Within DFT (r2SCAN), cleavage fracture on a (111) plane decorated with C_Si substitutional defects in CoSi2 [Fm-3m, cubic] (CaF2-type structure, C areal density 2.05 nm⁻² or 1 per 4 in-plane primitive cells, neutral supercell, cut between layers spaced 1.53 Å, Si outermost on both faces) (remark: not checked against measurements; r2SCAN probably overstates the clean faces' magnetism) is found to have a change in the rigid work of separation per C atom (from the pure crystal's) of 0.27 eV, a peak traction (in rigid separation) of 31.6 GPa and a relative change in the peak traction (from the pure crystal's) of 2.8 %.